First-principles data

monoclinic Pt2AuCu2Pd3 (C2/m, no. 12) (+1.2% uniaxial strain along [010]) was studied in DFT (r2SCAN), where its density of states within about 0.2 eV of the Fermi energy equals 0.767 states/eV per atom, its E(ε) − E(0) equals 0.642 meV/atom and its tension-positive uniaxial stress equals 1.324 GPa.
Within mBEEF, tetragonal TaRuCo2 (I4/mmm, no. 139) (+0.8% biaxial strain in the (001) plane) is found to have a density of states within about 0.2 eV of the Fermi energy of 0.702 states/eV per atom and an average v_F of 3.339 10⁵ m/s.
Within HSE12, CaGeBr6 (Fm-3m) is found to have a theoretical bandgap energy of 1.33 eV.
monoclinic As2S5 (C2/m, no. 12) was studied in rev-vdW-DF2, where its density ρ equals 3.182 g/cm^3, its mean nearest-neighbour distance equals 2.325 Å, its cell parameter a equals 12.63 Å, its b-axis lattice constant equals 3.375 Å, its lattice constant c equals 7.956 Å and its cell angle beta (conventional cell) equals 107.3 degrees.